- Pb2SSe (space group P4/mmm): PBEsol ΔH_f -0.54 eV atom⁻¹
- Ge2 O6 Sn1 Zr1 (space group R3m, No. 160), ε_biax = +1% in the (10-10) plane: LDA electron band mass 0.73 m_0
- Cs2 F6 Pb1 (space group Fm-3m, No. 225), lattice fixed to that of Cs2GeF6: PBE G_VRH 5.42 GPa, Young's modulus (Voigt–Reuss–Hill average) 14.84 GPa, C11 25.64 GPa, C12 15.68 GPa, C44 5.73 GPa
- Al1 As1 Ga1 Sb1 (space group Pmm2, No. 25): PBE a 4.230 angstrom, lattice constant b 4.238 angstrom, unit-cell parameter c 5.980 angstrom, density 4.545 g/cc, nearest-neighbor distance averaged over all atoms 2.559 angstrom, d_min(Al–first shell) 2.521 angstrom
- Al1 Ga2 N6 Sc3 (space group Cm, No. 8): SevenNet-l3i5+D3(BJ) (machine-learned potential) bulk modulus B_0 149 GPa
- ordered Hf0.25Ti0.75N (space group P4/mmm, No. 123): MACE-MPA-0 (machine-learned potential) ΔH_f -1.78 eV atom⁻¹
- Hg1 Sn2 (space group Fm-3m, No. 225): PBEsol (remark: without LO-TO splitting) highest phonon wavenumber at q = 0 (without LO–TO splitting) 92 1/cm
- Al1 In2 P3 (space group I-4m2, No. 119): PBE bulk modulus B_0 67 GPa
- monoclinic aluminum niobate, under +5.4% shear between [001] and [010]: PW91 (remark: doubtful) electron band mass 1.36 m_0
- 4H-silicon carbide, pressurized to 4 GPa: GW (G0W0 from PBEsol) computed minimum vertical band gap 4.302 eV [measured: SiC (cubic, F-43m) at ambient pressure: smallest direct gap 6.0 eV (300 K)]
- ordered AlP0.125As0.875 (space group Pm, No. 6): PET-OMAD-S (machine-learned potential) G_VRH 36.93 GPa, Young's modulus (Voigt–Reuss–Hill average) 94.07 GPa, polycrystalline Poisson's ratio ν (Hill average) 0.274, Vickers hardness predicted by an empirical model 5.577 GPa, longitudinal wave speed c_L in a polycrystal 5.780 km/s, shear sound speed (polycrystalline) 3.227 km/s
- Ge1 Mn1 Ni1 Pd1 (space group F-43m, No. 216): PBEsol density 9.241 g/cc, nearest-neighbor distance averaged over all atoms 2.575 angstrom, a 5.947 angstrom, mean bond length between the Pd site and its 8 nearest neighbours 2.575 angstrom
- Ca1 Nb2 O6 Ta1 (space group Amm2, No. 38): PBEsol longest Nb bond length in the first coordination shell 2.173 angstrom
- Al1 As1 Fe1 N1 (space group P3m1, No. 156): PET-OMat-S (machine-learned potential) (remark: not the ground state; without LO-TO splitting) highest phonon wavenumber at q = 0 (without LO–TO splitting) 649 1/cm
- Ag2 Cd1 (space group I4/mmm, No. 139), biaxially strained by +1.5% in the (001) plane, cell otherwise fixed: vdW-DF-cx mean density of states in a window of roughly ±0.2 eV centred on E_F 0.289 states/eV per atom, strain-induced change in total energy 5.005 meV/atom, ⟨σ_∥⟩ (tension positive) 2.862 GPa
- BaCaTi2O6 (space group P4mm): PBE ε_s 61.2